Computed values

* low-density a-InGaZnO₄ model with ρ = 5.53 g·cm⁻³, Ga atom (neighbours O at 1.84, 1.84, 1.89, 1.98 and 2.15 Å; nearest metal Zn at 3.03 Å; 2.56 Å from the defect) at interstitial H (charge +1; as a hydroxyl; nearest metals Zn at 2.4 Å, Ga at 2.6 Å, Ga at 2.6 Å, In at 3.1 Å and Zn at 3.2 Å): HSE06 ΔSCF on r²SCAN geometries (remark: not checked against measurements; a learned potential made the glass; without the cell's charged background, about 0.2 eV higher per unit of positive charge) Ga 2p core-level shift (CLS) from the mean Ga binding energy in the pristine film -0.07 eV